monoclinic NiO₁₀P₂Ti₂ (space group #14)
functional: r2SCAN+U
spin splitting between the valence band edges: 0.16 eV
CBM offset between the two spin channels: 0.01 eV